With PBE+D3(BJ), we obtain for monoclinic MoSeTe (space group P2₁/m, no. 11) a mean spacing of the layers of 6.596 Å.
Calculations on CuGaI4 (space group C2/m) with PBE+D3(BJ) yield a mean spacing of the layers of 6.659 Å.
With PBE+D3(BJ), we obtain for Mo2SeS3 (space group Cm) a mean spacing of the layers of 6.134 Å.
With PBE+D3(BJ), we obtain for monoclinic ordered Sc₂Se₁.₅Te₁.₅ (space group P2/m, no. 10) a mean spacing of the layers of 9.609 Å.
With PBE+D3(BJ), we obtain for monoclinic TiSnS₄ (space group C2/m, no. 12) a mean spacing of the layers of 5.561 Å.
With PBE+D3(BJ), we obtain for monoclinic WSSe (space group Cm, no. 8) a mean spacing of the layers of 6.238 Å.
With PBE+D3(BJ), we obtain for monoclinic NbMo₂S₃Se₃ (space group Cm, no. 8) a mean spacing of the layers of 6.033 Å.
With PBE+D3(BJ), we obtain for monoclinic WReSe₄ (space group Cm, no. 8) a mean spacing of the layers of 6.427 Å.
With rev-vdW-DF2, we obtain for HfSnS4 (space group C2/m) a mean spacing of the layers of 5.875 Å.
With PBE+D3(BJ), we obtain for monoclinic SnSiS₂Se₂ (space group Pm, no. 6) a mean spacing of the layers of 5.908 Å.
Calculations on VSnS4 (space group C2/m) with PBE+D3(BJ) yield a mean spacing of the layers of 5.419 Å.
Calculations on FePTe3 (space group C2/m) with rVV10 yield a mean spacing of the layers of 6.305 Å.
Calculations on monoclinic SnNbVS₆ (space group Cm, no. 8) with PBE+D3(BJ) yield a mean spacing of the layers of 5.585 Å.
Calculations on HfTaTe4 (space group P2/m) with rev-vdW-DF2 yield a mean spacing of the layers of 6.744 Å.
Calculations on BiSb5Te9 (space group Cm) with r2SCAN+D3(BJ) yield a mean spacing of the layers of 10.35 Å.
With PBE+D3(BJ), we obtain for Fe2STe (space group P21/m) (remark: doubtful) a mean spacing of the layers of 5.787 Å.
With PBE+D3(BJ), we obtain for monoclinic ZrSnSe₂Te₂ (space group P2/m, no. 10) a mean spacing of the layers of 6.395 Å.
Calculations on monoclinic In₂Ga₄Se₃S₃ (space group Cm, no. 8) with r2SCAN+D3(BJ) yield a mean spacing of the layers of 8.065 Å.
With r2SCAN+D3(BJ), we obtain for HfSeS (space group Cm) a mean spacing of the layers of 6.079 Å.
With PBE+D3(BJ), we obtain for monoclinic InVSe₄ (space group P2/m, no. 10) a mean spacing of the layers of 5.611 Å.
Calculations on monoclinic FeCoP₂S₆ (space group C2, no. 5) with rev-vdW-DF2 yield a mean spacing of the layers of 6.215 Å.
Calculations on TiSnSe2Te2 (space group Pm) with r2SCAN+D3(BJ) yield a mean spacing of the layers of 6.404 Å.
Calculations on InGaSe2 (space group Cm) with PBE+D3(BJ) yield a mean spacing of the layers of 8.152 Å.
With PBE+D3(BJ), we obtain for monoclinic Ga₃TeSe₂ (space group Cm, no. 8) a mean spacing of the layers of 8.100 Å.
Calculations on monoclinic Li₃AuH₄O₄ (space group Cm, no. 8) with PBE+D3(BJ) yield a mean spacing of the layers of 5.284 Å.
With PBE+D3(BJ), we obtain for monoclinic TaSnSe₄ (space group P2/m, no. 10) a mean spacing of the layers of 5.901 Å.
With PBE+D3(BJ), we obtain for monoclinic TiSnS₂Se₂ (space group P2/m, no. 10) a mean spacing of the layers of 5.693 Å.
Calculations on monoclinic TaWS₂Se₂ (space group Cm, no. 8) with PBE+D3(BJ) yield a mean spacing of the layers of 6.157 Å.
With PBE+D3(BJ), we obtain for monoclinic Y₂BNBr₂ (space group Cm, no. 8) a mean spacing of the layers of 9.885 Å.
Calculations on monoclinic HfTiS₂Se₂ (space group Pm, no. 6) with PBE+D3(BJ) yield a mean spacing of the layers of 5.819 Å.
With PBE+D3(BJ), we obtain for Bi2O2ClBr (space group P21/m) a mean spacing of the layers of 7.737 Å.
Calculations on monoclinic W₂MoS₃Se₃ (space group Cm, no. 8) with PBE+D3(BJ) yield a mean spacing of the layers of 6.264 Å.